AuZn3 in P63/mmc, (10-10) surface, slab: large by BEEF-vdW, on RPBE's structures (remark: relaxed again to a volume 8% larger than its try's) -> E_ads(Cl) from BEEF-vdW -0.73 eV, BEEF-vdW adsorption energy of OH -0.04 eV, difference in adsorption energies (Cl minus OH) at the BEEF-vdW level -0.69 eV
Hg3InMg4(010) surface in Pmmm, slab: large by BEEF-vdW, on RPBE's structures (remark: relaxed again to a volume 9% larger than its try's) -> E_ads(Cl) from BEEF-vdW -1.79 eV, BEEF-vdW adsorption energy of OH -1.40 eV, difference in adsorption energies (Cl minus OH) at the BEEF-vdW level -0.391 eV